Task: estimate the r²SCAN molecular dynamics result for the recoil ejection of Al from the surface of Al(110) without adsorbates (Al kicked along the outward surface normal with 5.462 eV, bonded by 11 Al-Al bonds, 1.28 Å beneath the topmost atom, 0.90 nm² supercell, T = 0 K, single trajectory).
Answer: m(Al) within the atomic spheres at t = 8.59 fs 0.00 Bohr magnetons, m(Al) within the atomic spheres at t = 17.82 fs 0.00 Bohr magnetons, m(Al) within the atomic spheres at t = 25.88 fs 0.00 Bohr magnetons, m(Al) within the atomic spheres at t = 35.66 fs 0.00 Bohr magnetons, m(Al) within the atomic spheres at t = 43.9 fs 0.00 Bohr magnetons and m(Al) within the atomic spheres at t = 54.2 fs 0.00 Bohr magnetons

Task: estimate the GGA-PBEsol result for zinc blende AlN with Sr on 4.17% of the cation sites and Si on 4.17% of the cation sites (stress-free, one quasi-random Al44Sr2Si2N48 cell) (remark: not checked against measurements).
Answer: total energy relative to the wurtzite structure 61.6 meV per formula unit

Task: estimate the LAK on r²SCAN geometries result for an O atom (bonded to 2 In, 1 Ga and 1 Zn at 1.91 to 2.23 Å) in amorphous In-Ga-Zn oxide (In:Ga:Zn = 3:2:1) (defect-free, quenched sample 7) (remark: such values missed their lab check; a learned potential made the glass).
Answer: ¹⁷O NMR quadrupolar coupling parameter C_Q -1.18 MHz

Task: estimate the PBE0-D3(BJ) on r²SCAN+rVV10 geometries result for the reaction Nb-O + H2 → Nb-H + H-O of one molecule with one Nb-O bond in Nb2O5 (amorphous) (representative scissile bond of 1.89 Å, attacked Nb center 7-fold coordinated by O, departing O 2-fold by Nb with a bond angle of 139°) (remark: barely checked against measurements; a learned potential made the glass; other bonds change too; probably about 0.2 eV too low, to judge by coupled cluster on molecules; the search is unsure in glasses with a metal; reducing the cations instead may be far more favourable; the attacked bond doesn't fully break).
Answer: E(TS) − E(free molecule) − E(empty glass) 1.61 eV and Ea (from the molecule's lowest state next to the bond) 1.61 eV

Q: What does PBEsol on HSE06 geometries give for Ti-site Tc (Tc_Ti) in rutile titania (charge +2, spin 1/2, about C2 symmetry, nucleus: Tc with 6 O at 1.74 to 2.12 Å, part of the defect and with the most spin) (remark: not checked against measurements)?
A: The CQ(⁹⁹Tc) is -55.7 MHz.

Q: What does r²SCAN+rVV10//rev-vdW-DF2 give for the reaction SiH3N(CH3)2* → SiH2N(CH3)2* + H* on Ni/Si-terminated NiSi(111) precovered with 1.9 Me-amd per nm² (1.54 nm² cell, Me-amd: N,N'-dimethylacetamidinate) (remark: the same calculation in rev-vdW-DF2 missed its lab check on clean surfaces' barriers; the layer rearranges into a higher form than its reference, and a lower one may exist; the search may have missed a lower arrangement of the layer; it binds differently on the clean surface; the clean surface's cell may differ in width; the clean surface's value is doubtful)?
A: The difference in gas-referenced transition-state energy between the covered and clean surfaces (covered − clean) is 0.54 eV.

Task: estimate the HSE06 on r²SCAN geometries result for a Ga atom (bonded to 4 O; 3.06 Å from the defect) at interstitial H (charge +1; as a hydroxyl; nearest metals Ga at 2.5 Å, Ga at 2.6 Å, Ga at 3.1 Å, Ga at 3.4 Å and Ga at 3.5 Å) in a-GaZnO (Ga:Zn = 5:1) (remark: such values missed their lab check; a learned potential made the glass; the sign means little, as η is near 1).
Answer: ⁷¹Ga C_Q 20.8 MHz

Task: estimate the HSE06 ΔSCF on r²SCAN+rVV10 geometries result for a C atom (in C8H12Pt; bonded to 3 C) of reacted Pt(MeCp)Me3 (split into C9H15Pt (on N and Si) and H (on N)) on clean β-Si3N4(0001) slab (0.67 nm⁻² coverage) (remark: its lab check passed, but had no case like this; the surface is metastable, as it has a lower form; other products may be lower; less sure, as electrons probably drifted into a level that the hole pulls down).
Answer: C 1s binding energy (referenced to the vacuum level of the adsorbate-free surface, calibrated to one measured line) 290.71 eV

Q: What does r²SCAN on HSE06 geometries give for Ir on Ga's site in wurtzite GaN (space group P63mc) (charge 0, spin 1, about Cs symmetry, nucleus: N with 3 Ga at 1.92 to 1.93 Å and 1 Ir at 2.13 Å, 2.13 Å from the atom with the most spin) (remark: in a test radical the isotropic part was over 25% off the all-electron value)?
A: The a_iso(¹⁴N) is 20.6 MHz and the ¹⁴N anisotropic hyperfine constant b (A∥ = a + 2b) is 3.45 MHz.

Q: What does r²SCAN give for the complex formed by Hf-site Y and the O vacancy (Y_Hf–V_O) in baddeleyite-type hafnium dioxide (O site surrounded by 3 Hf atoms averaging 2.08 Å away, m_tot(q = -1) = 0 μB, m_tot(q = -2) = 1 μB) (remark: the pair isn't bound at some charges; one charge would lose its carrier to a band; from an extrapolated curve; such barriers missed their lab check, and real ones can be far lower)?
A: The Marcus barrier for electron capture in charge state -1 is 0.25 eV.

Task: estimate the HSE06 ΔSCF on r²SCAN+rVV10 geometries result for a Cl atom (in Cl2Sn; bonded to Sn; one of 2 alike) of the adsorbed product of the step O-H* + O-SnCl3* → (O)2SnCl2* + HCl (earlier: SnCl4 binds at O-H and loses Cl as HCl) on amorphous SiO2 with 4.1 OH per nm² (coverage 0.69 per nm²) (remark: its lab check passed, but had no case like this; one small patch, and a learned potential made the glass; the surface is metastable, as it has a lower form; the product may have lower forms).
Answer: Cl 2p3/2 binding energy (referenced to the vacuum level of the adsorbate-free surface, calibrated to one measured line) 205.69 eV

Task: estimate the r²SCAN+rVV10 result for 4H-SiC(0001) with one H on each top Si atom, after adsorbing 6.1 HCl per nm² (0.98 nm² supercell) (remark: a rebuilt layer, which a real surface needn't reach; on the hexagonally stacked one of this polytype's two terraces).
Answer: number of cleaved back bonds in the supercell 7

Task: estimate the r²SCAN result for a Zn atom (bonded to 4 O; 3.46 Å from the defect) at an O vacancy with one H 2.1 Å away (charge -1; as H on metal; the missing O was bonded to 2 In and 2 Zn; the metals nearest to the vacant site are Zn at 1.7 Å, In at 2.0 Å, Zn at 2.3 Å, In at 2.6 Å and Zn at 2.6 Å) in amorphous In-Zn oxide (In:Zn = 1:3) (remark: such values missed their lab check; a learned potential made the glass; it may ionize in a larger cell; metals trap two of the electrons, and in HSE06 such forms are almost never as stable as charge +1).
Answer: ⁶⁷Zn quadrupolar coupling constant C_Q 20.2 MHz and quadrupolar asymmetry parameter ηQ 0.31

Task: estimate the HISS result for Mg-site Fe (Fe_Mg) in rock-salt magnesia (spin-polarized, total moment 5 μB at charge state +1 and 4 μB at charge state 0).
Answer: mass-weighted atomic displacement between the relaxed +1 and 0 charge states 1.14 amu^½ Å and max. atomic displacement, +1/0 0.12 Å

Task: estimate the B3LYP-D4/C-PCM with 12 explicit outer waters result for [In(C4H4O6)(OH)(H2O)4](aq) (octahedral, singlet, ligand bound by 1 carboxyl O, protonated at alcohol O ×2; ligand, in any protonation state: L-tartrate).
Answer: dav(In–O_carboxyl) 2.191 Å, mean indium–oxygen distance for coordinated OH⁻ 2.087 Å, mean indium–oxygen distance for inner-sphere water ligands 2.230 Å, number of H-bonds donated by the solute to the outer waters 6 and hydrogen-bond number NHB (donor: outer waters, acceptor: solute) 7

Task: estimate the HSE06-D3//r²SCAN+rVV10 result for acetylacetone (enol) adsorbed on bare Ge(111), with adatoms and rest atoms (2×2) (coverage 0.60 per nm², intact) (remark: the same calculation in r2SCAN+rVV10 missed its lab check).
Answer: Ead (negative values indicate attraction to the surface) -0.79 eV

Task: estimate the HSE06 ΔSCF on r²SCAN+rVV10 geometries result for a C atom (in C7H12HfNO; bonded to H, 2 C and Hf; one of 5 alike) of the adsorbed product of the step O-Hf(C5H5)(NMe2)2* + H2O → O-Hf(C5H5)(NMe2)(OH)* + HNMe2 (earlier: HfCp(NMe2)3 binds at O-H and loses NMe2 as HNMe2) on a-Ta2O5 (4.7 OH/nm²) (0.79 nm⁻² coverage) (remark: its lab check passed, but had no case like this; one small patch, and a learned potential made the glass; the surface is metastable, as it has a lower form; the product may have lower forms).
Answer: C 1s binding energy (referenced to the vacuum level of the adsorbate-free surface, calibrated to one measured line) 289.57 eV

Task: estimate the PW6B95-D3(BJ)//ωB97X-D3(BJ) result for the reaction of WO2Cl2 with SiH2Cl2 to form WO2(SiHCl2)Cl and HCl in the gas phase (remark: not checked against measurements).
Answer: H(TS) − H(separated reactants) at 298 K on the singlet (S = 0) surface 168.0 kJ mol⁻¹

Q: What does RPBE//rev-vdW-DF2 give for the reaction Al(N(CH3)2)2(acac)* → Al(N(CH3)2)2* + acac* on Al/Cu-terminated η2-CuAl(001) (axes b < c < a) (acac: acetylacetonate) (remark: no saddle, and the path may rise further)?
A: The activation energy along the proposed path, from the adsorbed reactant is 1.08 eV and the highest energy on the proposed pathway, relative to the vapour-phase reactant is 0.36 eV.

Q: What does PBEsol ΔSCF on r²SCAN+rVV10 geometries give for a surface W atom (bonded to H and 10 W; level with the adsorbate-free surface's top heavy atom; one of 3 alike) beside reacted SiH2 (split into Si (on W) and 2 × H (on W)) on uncovered (110) face of tungsten (0.88 nm⁻² coverage) (remark: its lab check passed, but had no case like this; other products may be lower)?
A: The W 4f7/2 BE (vs. EF, one-point calibration to experiment) is 31.18 eV and the XPS chemical shift of W 4f7/2 from the substrate component is -0.21 eV.

Task: estimate the PBE0-D3(BJ) on r²SCAN+rVV10 geometries result for the reaction Si-O + NH3 → Si-NH2 + H-O of one molecule with one Si-O bond in amorphous Hf2Si2O5N2 (at one 1.61 Å bond picked for a low product, with the attacked Si bonded to 3 O and 1 N, and the leaving O to 1 Si and 1 Hf at an angle of 97° to the bond) (remark: barely checked against measurements; a learned potential made the glass; other bonds change too; probably about 0.2 eV too low, to judge by coupled cluster on molecules; the search is unsure in glasses with a metal; the highest of 2 saddles; includes the molecule's move from another atom, where it may react more easily).
Answer: Ea (from the molecule's lowest state next to the bond) 1.51 eV

Q: What does optB88-vdW//rev-vdW-DF2 give for the elementary step CH2NH* + * → CH2N* + H* on Ni2Al3(10-11) with Al termination (remark: the same calculation in rev-vdW-DF2 missed its lab check; the surface itself rearranges)?
A: The activation energy (Ea) relative to the adsorbed reactant state is 1.60 eV and the apparent activation energy relative to the gas-phase reactant is -1.08 eV.

Task: estimate the r²SCAN+rVV10 result for the reaction SiH3Cl(g) → SiH2Cl* + H* (dissociative adsorption; SiH2Cl goes to the Sn atom and H to the Ge atom) at neighbouring atoms of two dimers in one row (bare Ge and bare Sn) on clean germanium (001) surface with a 2×1 reconstruction (2.56 nm² supercell).
Answer: ZPE(TS) − ZPE(adsorbed state) -0.05 eV, zero-point vibrational energy (ZPVE) correction to the TS energy, relative to the separated reactants -0.04 eV, zero-point correction to E_ads before reaction 0.01 eV and ΔZPE of reaction (separated reactants → product) 0.01 eV

Task: estimate the HSE result for interstitial H near the interface of Si3N4 on the polar faces of GaN (3.7 Å into the GaN from interface 1, the Ga face, (0001), of GaN against Si3N4, bonded to 1 N at charge +1, bonded to 2 Ga at charge -1) (remark: one site in one model; its depth differs with its charge; this method missed its lab check; includes rebonding).
Answer: ΔQ between the relaxed geometries of charge states +1 and -1 7.0 amu^½ Å

Q: What does LAK on r²SCAN geometries give for a Ga atom (bonded to 5 O; 3.84 Å from the defect) at an O vacancy holding one H (charge -1; as H on metal; the missing O was bonded to 1 In, 1 Ga and 1 Zn; nearest metals In at 1.8 Å, Zn at 2.1 Å, Ga at 2.3 Å, In at 3.2 Å and In at 3.3 Å) in amorphous InGaZnO_x (In/Ga/Zn molar ratio 2/3/1) (remark: such values missed their lab check; a learned potential made the glass; it may ionize in a larger cell; metals trap two of the electrons, and in HSE06 such forms are almost never as stable as charge +1; includes a lasting rearrangement of the glass)?
A: The ⁷¹Ga C_Q is -11.7 MHz.

Task: estimate the HSE06-D3(BJ)//r²SCAN+rVV10 result for the reaction O-Ti(OiPr)3* + H2O → O-Ti(OH)(OiPr)2* + iPrOH (co-reactant's ligand exchange; following O-H* + Ti(OiPr)4 → O-Ti(OiPr)3* + iPrOH; the grafted Ti is bonded to two O of the surface) on hydroxylated monoclinic ZrO2(-111), with 4.5 bridging OH per nm² (1.33 nm² cell) (remark: r2SCAN+rVV10 missed its lab check on barriers).
Answer: transition-state energy above the adsorbed reactants 0.83 eV, transition state energy ETS referenced to the non-interacting reactants 0.24 eV, reverse activation barrier Ea,r with respect to the adsorbed products 0.09 eV and effective barrier with desorption included (largest climb from any state to a later one along the reaction path) 0.90 eV

Task: estimate the PBEsol + Landauer transport result for the fcc Al(111)/N-terminated NaCl-type TaN(111) (7 atomic layers)/fcc Al(111) stack (bottom/middle/top, surface cell ratio 16:13:16, ε_max = 0.5%, in-plane rotation of close-packed rows between adjacent crystals 14° (lower interface), 14° (upper interface), leads co-oriented) (remark: the same calculation in r2SCAN missed its lab check on sharp joins of pure metals; an idealized interface; a form of nearly equal energy has another resistance; a layer is distorted or partly rebuilt; this functional has a lower form).
Answer: area-normalized resistance 8.51 fΩ m² and Landauer G/A 0.1089 ×10¹⁵ S/m²

Q: What does rev-vdW-DF2//r²SCAN+rVV10 give for a neutral C atom on As's site in clean (110)-oriented InAs surface (1.57 nm² supercell) (remark: r2SCAN+rVV10 missed its lab check)?
A: The E_seg(6→surface), negative = favourable is 0.50 eV, the segregation energy from the 6th to the 2nd atomic layer, negative if favorable is 0.00 eV, the 6th-to-3rd-layer segregation energy, negative when segregation is favoured is 0.13 eV and the segregation energy from layer 6 to layer 4, negative if favorable is -0.02 eV.

Q: What does PBEsol on r²SCAN geometries give for an added tin atom in amorphous silicon oxycarbide with 9% C and no H (total charge +1, EF halfway between the band edges, sample mean over cells with the metal at each cell's lowest-energy site) (remark: not checked against measurements; the glass is a bond-switching model; the glass settled further in some cells)?
A: The solution energy relative to bulk Sn is 2.32 eV and the solution energy referenced to the isolated Sn atom is -1.24 eV.

Task: estimate the DD-r²SCAN result for Ge on Si's site next to Te on Si's site in diamond cubic Si (space group Fd-3m) (net spin 0 μB at charge +2 and 1 μB at charge +1) (remark: such barriers missed their lab check, and real ones can be far lower).
Answer: Marcus barrier for electron capture in charge state +2 1.58 eV

Task: estimate the r²SCAN with semicore states result for an In atom (bonded to 6 O at 2.10 to 2.55 Å) in a-InGaZnO4 (cooling rate 3 K/ps) (defect-free, melt-quenched sample 6) (remark: such values missed their lab check, which had only other elements; a learned potential made the glass; the sign means little, as η is near 1).
Answer: QCC C_Q for In-115 265 MHz

Q: What does G0W0@ωB97X-D3(BJ)//ωB97X-D3(BJ) give for gaseous Si2H5(NiPr2) (name: (diisopropylamino)disilane)?
A: The binding energy of occupied level 19, counted from the highest, with levels of like energy grouped is 19.0 eV and the binding energy of occupied level 20, counted from the highest, with levels of like energy grouped is 20.0 eV.